Computed values

Formula  Symmetry  System  Functional  Remark  Result  measured
γ-TaNO  -  (100) surface, 12.4 Å film  rSCAN  doubtful: it includes the strain energy of another functional's geometry  surface energy 1.10 J/m2  -
tetragonal AgInS2  -  (110) surface, 4.1 Å film  HSE06@PBE  -  calculated smallest direct gap 3.049 eV  bulk AgInS2 (chalcopyrite, I-42d): band gap = 1.9 eV (direct, at unspecified low temperature, electroreflectance)
alpha-quartz GeO2  P3121, trigonal  (0001) surface, 13.4 Å film  SevenNet-l3i5 (machine-learned potential)  -  surface energy 0.47 J/m2  -
hexagonal Ni3Cu3Sn2  P-6m2, hexagonal  Co-for-Cu substitution (Co_Cu), 11.1% Co  PBEsol  -  lattice constant a 5.323 Å; lattice constant c 4.223 Å; mean distance from the doped site to its 12 nearest neighbours 2.619 Å; change in volume per atom -0.745 %  -
boron subarsenide (B6As)  -  neutral missing As atom (v_As), 56-atom cell, As-rich  MACE-MPA-0+D3(BJ) (machine-learned potential)  -  formation energy 4.36 eV  -
CuPt-ordered Ga2PAs  R3m  (11-20) surface, 8.0 Å film  PBE+D3  -  ionization energy 5.20 eV  -
triclinic Cd4Hg2S5Te  P1, triclinic  neutral missing S atom (v_S) (site 3 of 5), 24-atom cell, from the pure elements  PET-OMat-S (machine-learned potential)  -  formation energy 1.35 eV  -
hexagonal MoSSe  P-6m2, hexagonal  Ta-for-Mo substitution (Ta_Mo) (next to 6 S), 1 in 8  PET-OMat-S+D3(BJ) (machine-learned potential)  -  substitution energy -0.76 eV  -
trigonal Cd3S2Se  P3m1, trigonal  neutral Ne at an interstitial site (Ne_i), 54-atom cell, from the pure elements  PBEsol  -  formation energy 0.93 eV  -
alpha-Bi2SeO5  -  neutral missing O atom (v_O) (site 4 of 6), 32-atom cell  PBE+D3(BJ)  -  mean outward shift of the defect site's first shell of neighbours -0.168 Å; largest shift of a host atom 0.458 Å  -
tetragonal BaPbTi2O6  I4mm, tetragonal  F-for-O substitution (F_O) (next to 2 Ti), 1 in 24  PBEsol  -  lattice constant a 5.596 Å; lattice constant c 7.912 Å; mean distance from the doped site to its 2 nearest neighbours 2.102 Å; change in volume per atom -1.719 %  -
trigonal InGaPAs  P3m1, trigonal  Cd-for-In substitution (Cd_In) (next to 3 As and 1 P), 1 in 8  PBEsol  -  lattice constant a 4.039 Å; lattice constant c 13.52 Å; mean distance from the doped site to its 4 nearest neighbours 2.554 Å; change in volume per atom -0.595 %  -